Calculated properties

| formula | functional | remark | Zn-C distance in the transition state (breaking bond) [Å] | magnitude of the transition state's imaginary frequency (rigid slab) [cm-1] | net Bader charge on the adsorbate in the transition state [e] | zero-point correction to the forward barrier [eV] |
|---|---|---|---|---|---|---|
| Zn(C2H5)2* dissociation into Zn(C2H5)* and C2H5* on Ir(111) | rev-vdW-DF2 | it probably has a faster way to split; further bonds break past the saddle | 2.75 | 49 | 0.23 | -0.01 |